Computed values

PBEsol ΔSCF on r2SCAN+rVV10 geometries run on F/a-HfO2 at 6.7 F atoms nm⁻², Hf atom (bonded to 3 N and 5 C, and to F of the surface) of intact adsorbed HfCp(NMe2)3, coverage 0.84 per nm² (remark: not checked against measurements; one small patch, and a learned potential made the glass; the surface is metastable, as it has a lower form; less sure for a transition metal in a compound) finished: Hf 4f7/2 core-level shift relative to Hf bonded to 3 N and 5 C in gas-phase HfCp(NMe2)3 = 1.55 eV
RPBE on r2SCAN+rVV10 geometries run on short-circuited Pt/o-Hf0.5Zr0.5O2/Pt heterostructure (polar Pca2_1 phase, all layers (111)-oriented), 6 cation planes thick, ordered alloy, fcc Pt strained to fit the film, abrupt single-domain model, polarization counted from cubic fluorite, with 1 O added for each outermost cation at its top interface, polarized toward the top interface (remark: not checked against measurements; an electrode reconstructed) finished: electric field across the film thickness (negative when opposing the polarisation) = 4.6 MV/cm
DFT-HSE06 run on O vacancy near the interface of SiO2 deposited on the polar faces of Al0.25Ga0.75N, 1.8 Å into the amorphous SiO2 from interface 2, the N face, (000-1), of Al0.25Ga0.75N against SiO2, at a site bonded to 1 Ga + 1 Si (remark: one site in one model; the defect moves or rebonds away from this site; not converged with the cell's size; this method missed its lab check) finished: ε(+2/0) − E_VBM, Al0.25Ga0.75N = 2.19 eV, thermodynamic transition level (+2/0), energy below the conduction band edge of Al0.25Ga0.75N = 1.53 eV, (+2/0) charge transition level above the a-SiO2 VBM = 3.05 eV, energy from the +2/0 transition level up to the amorphous SiO2 CBM = 4.42 eV
ωB97M-V//ωB97X-D3(BJ) run on the gas-phase abstraction Ni(tmeda)Cl2 + F → Ni(CH3N(CH3)CH2CHN(CH3)CH3)Cl2 + HF, tmeda: tetramethylethylenediamine (remark: spin-contaminated) finished: Eckart-barrier tunneling enhancement factor at the highest saddle point at 100 °C = 1, Eckart-barrier tunneling enhancement factor at the highest saddle point at 200 °C = 1, Eckart-barrier tunneling enhancement factor at the highest saddle point at 300 °C = 1, Eckart-barrier tunneling enhancement factor at the highest saddle point at 400 °C = 1
harmonic transition-state theory on optB88-vdW//rev-vdW-DF2 run on SiH4* → SiH3* + H* on acac-precovered Mo(110) (1.7 acac/nm²), 1.75 nm² cell, acac: acetylacetonate (remark: the same calculation in rev-vdW-DF2 missed its lab check on clean surfaces' barriers; an adsorbed state may be short-lived; the search may have missed a lower arrangement of the layer; no saddle, as the path falls straight to the products) finished: base-10 logarithm of the per-site reverse rate constant in s⁻¹ at 300 °C and unit coverages = 6.8
RPBE//rev-vdW-DF2 run on SiCl2CH3* → CH3* + SiCl2* on Si-terminated Mo5Si3(110) (remark: not checked against measurements) finished: ΔE_rxn (species adsorbed separately) = -0.11 eV
r2SCAN+rVV10 with HSE06 band edges run on zinc-blende CdTe (F-43m), C on Cd's site finished: no-phonon line energy for electron trapping by the defect in charge state +1 = 1.01 eV, Franck–Condon shift for electron capture at charge +1 = 0.29 eV, average phonon energy for electron capture in charge state +1 = 16 meV, S (Huang–Rhys, lower bound) for e⁻ capture at q = +1 = 18.5, classical ΔEb for nonradiative electron capture at charge +1 = 0.44 eV, emission linewidth at room temperature for electron capture by the +1 charge state = 0.30 eV
transition-state theory on r2SCAN+rVV10 run on amorphous SiO_x network with stoichiometry x = 1.75 (represented by Si40O70), one triplet O2 molecule, at one cell's bottleneck, in a ring of 7 Si and 6 O atoms, centred 2.16 Å from the nearest atom of the undisturbed glass, closest contact O to O 2.48 Å (remark: not checked against measurements; the glass is a bond-switching model; the search can miss sites where the gas takes an electron or reacts; uncertain by an order of magnitude or more; a real film may be far more permeable) finished: common logarithm of that cell's permeation coefficient in mol/(m s Pa) for a dilute gas at 200 °C = -24.5, common logarithm of that cell's permeation coefficient in mol/(m s Pa) for a dilute gas at 400 °C = -21.7, common logarithm of that cell's permeation coefficient in mol/(m s Pa) for a dilute gas at 900 °C = -18.9
rev-vdW-DF2 run on sublimation In2(C2H6NO)2(Et)4(s) → In2(C2H6NO)2(Et)4(g) (C2H6NO has SMILES NCC[O-]), molecular crystal, space group P21/c, 2 formula units per primitive cell, hypothetical packing copied from the Al analogue (remark: this method missed its lab check on differences between like compounds; this functional's sublimation energies depend on the pseudopotentials) finished: electronic sublimation energy (no vibrational corrections) = 126.1 kJ mol⁻¹, ΔH_sub(298 K) = 122.4 kJ mol⁻¹, E(unrelaxed isolated molecule) − E(crystal per molecule) = 141.4 kJ mol⁻¹, conformational energy change from the in-crystal to the relaxed gas-phase geometry = -15.4 kJ mol⁻¹
r2SCAN+rVV10 run on 4-atom Pd nanocluster on a single-layer 1T-HfS2 nanosheet, lowest form found, unreacted with the surface (remark: this method missed its lab check; rests on an intact structure that is metastable against reacting with the surface) finished: fragmentation energy into adsorbed clusters of 2 and 2 atoms = 0.09 eV
RPBE run on W (Pm-3n), A15 structure, in tension along [111], other stresses relaxed (remark: the same calculation in r2SCAN missed its lab check; the functionals may not fail in the same way) finished: tensile σ_ideal (first true-stress peak) = 28.5 GPa
B3LYP-D4/C-PCM run on intermediate 2 of the aqueous Si(OH)2F-OSiH3 + H3PO4 reaction (Si-O bond breaking, cluster model of SiO2), 2 further explicit waters, etchant at 1 mol/L, associative path; at this point: adduct finished: Si–O(leaving group) distance = 1.907 angstrom
DFT-HSE06 run on 3C-SiC (F-43m), Pt on Si's site, 3C polytype, charge -1, spin 3/2, about Td symmetry, nucleus: C with 4 Si at 1.87 to 1.90 Å, 4.77 Å from the atom with the most spin, mean of 12 alike finished: isotropic ¹³C hyperfine coupling constant = 7.19 MHz, ¹³C anisotropic hyperfine parameter b (A∥ = a + 2b) = 0.87 MHz, integrated spin magnetization in the atom's Voronoi volume = 0.024 electrons, local s-channel spin population (PAW-sphere projection) = 0.003 electrons, spin-up minus spin-down p occupation in the atom's PAW sphere = 0.013 electrons
DFT-r2SCAN run on Ga-Zn-O in the amorphous phase (Ga:Zn at. ratio 5:1), Ga atom (with a share of the trapped electrons; neighbours O at 1.86, 1.91 and 1.92 Å; nearest metal Ga at 2.49 Å; 1.53 Å from the defect) at an O vacancy (charge 0; the missing O was bonded to 3 Ga; nearest metals Ga at 1.5 Å, Ga at 1.5 Å, Ga at 2.4 Å, Ga at 2.9 Å and Ga at 3.3 Å) (remark: a learned potential made the glass) finished: increase in s-electron count within the atomic sphere relative to the same atom without the defect = 0.08
BEEF-vdW on rev-vdW-DF2 geometries run on bare Pd(111) surface, ordered monolayer of the amine C18H39N (R-NH2 → RNH2*, R = octadecyl), 3.81 molecules per nm², 1 per cell (remark: this kind of calculation missed its lab check; r2SCAN+rVV10's magnetism here may be an artefact; such changes were mostly too negative) finished: Φ_coated − Φ_uncoated = -2.64 eV
r2SCAN+rVV10 run on GaN(0001), with three Cl for every four top Ga atoms, reaction Ga* + Cl* + CH3COOH(g) → Ga(CH3COO)* + HCl(g) at a top Ga atom (originally bonded to 3 N and 2 Cl), 1.05 nm² cell (remark: not checked against measurements; the polar slab has an unscreened field) finished: ligand-uptake reaction energy = -0.87 eV
PBEsol on rescaled r2SCAN geometries run on PtAl2 (Fm-3m), interstitial N, under 1 bar each of NH3 and H2, if no compound forms (remark: not checked against measurements; the lowest interstitial has a host atom off its site, which may take a high barrier to reach; in the undisturbed crystal it would dissolve less, bind to vacancies much more strongly and perhaps move faster) finished: base-10 logarithm of the solid solubility of nitrogen at 100 °C in atoms per matrix atom = -13.4, base-10 logarithm of the solid solubility of nitrogen at 400 °C in atoms per matrix atom = -6.4, base-10 logarithm of the solid solubility of nitrogen at 800 °C in atoms per matrix atom = -2.9
rev-vdW-DF2 run on α-quartz SiO2(0001) with 9.7 geminal silanols per nm², band of the antisymmetric C-H stretch of CH3 bonded to Si (6 modes per cell) at the reacting site after the step O-H* + SiMe3(NMe2) → O-SiMe3* + HNMe2, 1.4 nm² cell (remark: such values missed their lab check in r2SCAN+rVV10; the product may have lower forms) finished: intensity-weighted ⟨ν̃_harm⟩ = 3011 cm-1
binary-encounter-Bethe (BEB) theory on G0W0 levels//ωB97X-D3(BJ) run on gaseous MoCl2(PMe3), name: dichloro(trimethylphosphine)molybdenum (remark: not checked against measurements) finished: electron-impact ionization rate constant (Maxwellian EEDF, Te = 2 eV) = 1.3e-15 m³/s, electron-impact ionization rate constant (Maxwellian EEDF, Te = 3 eV) = 8.5e-15 m³/s, electron-impact ionization rate constant (Maxwellian EEDF, Te = 5 eV) = 4.7e-14 m³/s, electron-impact ionization rate constant (Maxwellian EEDF, Te = 10 eV) = 2.2e-13 m³/s
DD-PBE0 on HSE06 geometries run on m-ZrO2, substitutional silicon on the zirconium site complexed with substitutional yttrium on the zirconium site (Si_Zr–Y_Zr), charge 0, spin 1/2, about C1 symmetry, nucleus: O with 3 Zr at 2.12 to 2.27 Å and 1 O at 2.18 Å, with the most spin (remark: a lower, rearranged state exists) finished: ¹⁷O Fermi contact term = -34.2 MHz, anisotropic part b of the ¹⁷O hyperfine interaction (A∥ = a_iso + 2b) = -96.2 MHz, CQ(¹⁷O) = -9.80 MHz, integrated spin magnetization in the atom's Voronoi volume = 0.609 electrons
DFT-r2SCAN run on A-La2O3, substitutional yttrium on the lanthanum site complexed with an oxygen interstitial (Y_La–O_i), charge +2, on the O site with 4 La at 2.37 to 2.45 Å, atom: Y with 6 O at 2.20 to 2.33 Å, part of the defect finished: ground-state partial charge on yttrium from Bader analysis = 2.18 e
optB86b-vdW run on ZrSSe/ZrSe2 van der Waals bilayer midway between AbC AbC and AbC BcA stacking, upper ZrSSe layer with S facing ZrSe2, Se facing vacuum and Zr in between, sites lettered from the bottom, anions in capitals, strained to a common lattice (remark: not checked against measurements; sensitive to the choice of valence shells) finished: interlayer sliding energy measured from the AbC AbC registry = 29.43 meV per unit cell, vertical separation between the closest atomic planes of neighboring layers = 3.116 angstrom
HSE06 ΔSCF run on SiO2 on the polar faces of GaN, O atom (bonded to 1 Si at 1.66 Å and 2 Ga at 1.93 to 2.02 Å; 2.9 Å from the defect's centre; 0.6 Å into the amorphous SiO2 from the interface at the Ga face (0001) of GaN) at an N vacancy with added F (charge +2; 1.4 Å into the GaN from the interface at the Ga face (0001) of GaN) in a stack (remark: atoms' shifts narrowly missed their lab check; one small model of the interface) finished: O 1s core-level shift (CLS) referenced to the same atom in the defect-free cell = 1.44 eV
HISS run on a C vacancy with added 3 H near the interface of SiO2 on the polar faces of 4H-SiC, 3.8 Å into the 4H-SiC from interface 1, the Si face, (0001), of 4H-SiC against SiO2 (remark: one site in one model; one charge is only metastable; the same calculation in HSE06 missed its lab check) finished: +2/+1 trap level above the valence band edge of 4H-SiC = -0.96 eV